Computed values

## BeS(110)/CdP2(010) heterojunction
r2SCAN+rVV10 with HSE06 band edges results
valence offset (film less substrate): -2.23 eV
conduction offset (film less substrate): -0.27 eV

## Pnma Sb2Se3(100) on C2/m As2Te3(001)
r2SCAN+rVV10 with HSE06 band edges results
valence offset (film less substrate): -0.72 eV
conduction offset (film less substrate): -0.04 eV

## Ga2AsP(001) [zincblende (100)]/ZnGeP2(100) heterojunction, lattice match 4
r2SCAN+rVV10 with HSE06 band edges results
remark: not checked against measurements
valence offset (film less substrate): 0.21 eV
conduction offset (film less substrate): 0.11 eV

## R3m GeTe(11-20) on F-43m BeSe(110)
r2SCAN+rVV10 with HSE06 band edges results
valence offset (film less substrate): 1.73 eV
conduction offset (film less substrate): -0.90 eV

## Ca2Ta2O7(100)/zinc-blende BN(110) heterojunction
r2SCAN+rVV10 with HSE06 band edges results
valence offset (film less substrate): 1.45 eV
conduction offset (film less substrate): -0.63 eV

## MgMoO4(010)/HgCdO2(11-1) heterojunction
r2SCAN+rVV10 with HSE06 band edges results
valence offset (film less substrate): -1.41 eV
conduction offset (film less substrate): 1.85 eV

## P21/m V2O5(001) on I41/amd TbPO4(100)
r2SCAN+rVV10 with HSE06 band edges results
remark: 4f levels left out
valence offset (film less substrate): -1.46 eV
conduction offset (film less substrate): -6.54 eV

## Fm-3m PbTe(100) on I-4 ZnGa2S4(100)
r2SCAN+rVV10 with HSE06 band edges results
valence offset (film less substrate): 1.94 eV

## Pnma YF3(010) on P21/m ZrSe3(001)
r2SCAN+rVV10 with HSE06 band edges results
valence offset (film less substrate): -5.17 eV
conduction offset (film less substrate): 4.20 eV

## Y2GeO5(20-1)/La2SiO5(010) heterojunction
r2SCAN+rVV10 with HSE06 band edges results
valence offset (film less substrate): -0.25 eV
conduction offset (film less substrate): -0.63 eV

## rhombohedral BaTiO3(11-20)/SrNb2O6(010) heterojunction
r2SCAN+rVV10 with HSE06 band edges results
valence offset (film less substrate): 0.43 eV
conduction offset (film less substrate): -0.42 eV

## Ag2SO4(111)/HfSiO4(110) heterojunction
r2SCAN+rVV10 with HSE06 band edges results
valence offset (film less substrate): 1.31 eV
conduction offset (film less substrate): -2.82 eV